First-principles data

At the DFT-LDA level, SeTe3TiW (#156) (under 3 GPa) shows an atomic volume of 21.9 Å3/atom. At the r2SCAN meta-GGA level, Ba2O6TiZr (#225) shows an atomic volume of 13.8 Å3/atom.